Relaxed structures from a DFT study of the reaction NiCp(NO)* → Ni(NO)* + (Cp)* on Ni/Si-terminated NiSi(111) precovered with 1.9 (Cp) per nm²

They can include metastable forms and reference structures, such as a clean host or a free molecule. Learned potentials proposed many of the starting structures, and made any amorphous part.

A slab (C15H15Ni56Si64), relaxed in rev-vdW-DF2 with the first 68 atoms held:
150
Lattice="12.7812 0 0 -2.3901 12.0786 0 0 0 27.5" pbc="T T F"
Si 12.391 1.375 6
Si 5.402 4.395 6
Si 11.195 7.415 6
Si 4.207 10.434 6
Ni 7.761 0.351 6.214
Ni 0.773 3.371 6.214
Ni 6.566 6.391 6.214
Ni -0.422 9.41 6.214
Si 2.795 2.331 6.349
Si 8.588 5.351 6.349
Si 1.6 8.37 6.349
Si 7.393 11.39 6.349
Si 8.068 2.721 6.425
Si 1.08 5.741 6.425
Si 6.873 8.76 6.425
Si -0.115 11.78 6.425
Ni 10.09 1.681 6.56
Ni 3.102 4.701 6.56
Ni 8.895 7.721 6.56
Ni 1.907 10.74 6.56
Si 5.46 0.657 6.774
Si 11.253 3.677 6.774
Si 4.265 6.697 6.774
Si 10.058 9.716 6.774
Ni 4.741 2.824 7.511
Ni 10.534 5.844 7.511
Ni 3.546 8.863 7.511
Ni 9.339 11.883 7.511
Ni 1.213 1.257 7.78
Ni 7.007 4.277 7.78
Ni 0.018 7.296 7.78
Ni 5.811 10.316 7.78
Si 7.483 0.404 8.517
Si 0.494 3.424 8.517
Si 6.288 6.443 8.517
Si -0.701 9.463 8.517
Ni 8.646 2.4 8.731
Ni 1.658 5.42 8.731
Ni 7.451 8.439 8.731
Ni 0.463 11.459 8.731
Si 10.668 1.36 8.866
Si 3.16 1.75 8.942
Si 3.68 4.379 8.866
Si 8.953 4.77 8.942
Si 9.473 7.399 8.866
Si 1.965 7.789 8.942
Si 2.485 10.419 8.866
Si 7.758 10.809 8.942
Ni 5.182 0.71 9.077
Ni 10.975 3.73 9.077
Ni 3.987 6.749 9.077
Ni 9.78 9.769 9.077
Si 6.345 2.706 9.291
Si -0.643 5.725 9.291
Si 5.15 8.745 9.291
Si -1.838 11.765 9.291
Ni -0.167 1.853 10.028
Ni 5.627 4.873 10.028
Ni -1.362 7.892 10.028
Ni 4.432 10.912 10.028
Ni 9.087 0.286 10.296
Ni 2.099 3.305 10.296
Ni 7.892 6.325 10.296
Ni 0.903 9.345 10.296
Si 8.368 2.453 11.033
Si 1.38 5.472 11.033
Si 7.173 8.492 11.033
Si 0.185 11.512 11.033
Ni 3.737 1.428 11.228
Ni 8.328 10.507 11.249
Ni 9.543 4.472 11.27
Ni 2.537 7.492 11.265
Si 5.753 0.387 11.378
Si 11.565 3.389 11.402
Si 4.522 6.394 11.421
Si 9.832 6.841 11.41
Si 10.344 9.459 11.39
Si 2.866 9.823 11.413
Si 11.051 0.765 11.494
Si 4.044 3.768 11.484
Ni 6.085 2.724 11.567
Ni -0.936 5.75 11.552
Ni 4.885 8.75 11.563
Ni -2.091 11.802 11.602
Si 7.26 4.728 11.729
Si 1.449 1.74 11.776
Si 0.267 7.739 11.846
Si 6.059 10.781 11.814
Ni 0.715 3.909 12.539
Ni 7.65 0.889 12.615
Ni 6.432 6.916 12.593
Ni -0.529 9.929 12.612
Ni 9.97 2.377 12.802
Ni 8.713 8.376 12.798
Ni 1.748 11.369 12.765
Ni 2.954 5.309 12.854
Si 3.42 1.319 13.634
Ni 10.277 6.431 13.598
Ni 3.414 9.423 13.609
Si 8.045 10.473 13.639
Ni 11.634 0.435 13.733
Ni 4.632 3.356 13.702
Si 9.151 4.387 13.654
Si 2.232 7.388 13.66
Ni 6.862 4.678 13.879
Si -0.539 5.351 13.904
Si 10.636 8.746 13.919
Si 3.629 11.778 13.932
Ni 1.092 1.73 13.96
Si 11.905 2.839 14.027
Si 4.842 5.693 14.046
Si 5.594 8.563 13.987
Ni 5.708 10.791 14.033
Si 6.784 2.474 14.082
Ni -0.112 7.617 14.087
Si -1.338 11.585 14.093
Si 9.393 0.709 14.196
Si 2.406 3.544 14.237
Si 8.08 6.686 14.228
Si 1.201 9.681 14.181
C 5.903 7.723 15.721
C 10.819 9.376 15.735
C 6.226 0.317 15.755
C 7.169 1.555 15.774
C 4.974 6.485 15.831
C -0.998 10.595 15.758
C 8.616 0.986 15.929
C 0.435 9.986 15.913
C 7.337 7.156 15.963
H 3.975 6.716 16.231
C -1.129 8.209 16.197
C 4.709 11.239 16.168
H 5.295 0.443 16.328
C 0.197 8.544 16.288
H 9.873 9.532 16.275
C 6.027 11.608 16.265
H 4.306 10.265 16.445
H 11.227 7.249 16.491
H 7.996 7.871 16.483
H 5.666 8.453 16.518
H 9.245 1.546 16.636
H 6.933 2.229 16.615
C 5.781 5.511 16.639
H 1.076 10.543 16.613
H 6.831 10.966 16.63
H -1.218 11.264 16.608
C 7.076 5.882 16.717
H 0.981 7.891 16.676
H 5.364 4.582 17.033
H 7.869 5.303 17.195
